## Mn$_{3}$SiC (space group Cmcm, no. 63)
r2SCAN meta-GGA results
calculated electronic band gap: 0.0 eV

## ZnBeGe2N4 (space group I-4)
HSE06 hybrid DFT results
calculated electronic band gap: 3.9 eV